DFT results

| compound | symmetry | system | functional | remark | surface energy [J/m^2] |
|---|---|---|---|---|---|
| In2Ga2AlP5 | Cm | (010) surface, 7.9 Å film | DFT-PBEsol | - | 0.78 |
| ordered AlP0.75As0.25(11-20) slab | #160 | 9.8 Å thick layer | DFT-PBE | - | 0.83 |
| AlTaO4(001) slab | #12 | 6.2 Å thick layer | DFT-PBE | - | 0.71 |
| TiSiN2O | Cc | (010) surface, 11.6 Å film | SevenNet-l3i5 (machine-learned potential) | - | 1.45 |
| tetragonal scheelite BiVO4 | I41/a | (001) surface, 5.8 Å film | DFT-PBEsol | - | 0.35 |
| CuInO2(11-20) slab | #156 | 7.0 Å thick layer | DFT-PBEsol | - | 0.77 |
| chalcopyrite CdSiAs2(110) slab | #122 | 6.3 Å thick layer | DFT-PBEsol | doubtful: it includes the strain energy of another functional's geometry | 0.65 |
| L12 Ni3Fe | Pm-3m | (111) surface, 4.1 Å film | DFT-PBE | - | 1.98 |